DFT results

Calculations on KLiZnTe2 [C2/m] with LDA yield an average electron effective mass of 0.16 m₀.
With r²SCAN+rVV10, we obtain for Ba3Zn2NiO6 [C2] an average electron effective mass of 0.80 m₀.